Compound  Space group  System  Method  net magnetic moment of the vacancy supercell relative to the pristine supercell [μ_B]
TaPd2  I4/mmm  neutral tantalum vacancy (V_Ta)  r2SCAN  0.00
La2Ir2O7  Fd-3m  neutral oxygen vacancy (V_O)  r2SCAN  3.03
Mg6AgGa3  P21/m  neutral gallium vacancy (V_Ga)  r2SCAN  0.00
RhCu9Al8  P2/c  neutral copper vacancy (V_Cu)  r2SCAN  0.00